Computed values

According to DFT (r2SCAN), an O atom (bonded to 1 In and 3 Ga; 2.52 Å from the defect) at an O vacancy holding two H (charge +2; as one H on metal and a hydroxyl; the missing O was bonded to 1 In and 2 Ga; nearest metals Ga at 1.9 Å, In at 2.2 Å, Ga at 2.5 Å, Ga at 2.8 Å and Ga at 3.6 Å) in amorphous In-Ga-O with In:Ga = 1:2 (remark: such values missed their lab check; a learned potential made the glass; the sign means little, as η is near 1) has a quadrupole coupling C_Q of ¹⁷O of 1.82 MHz and a field-gradient asymmetry η of 0.90.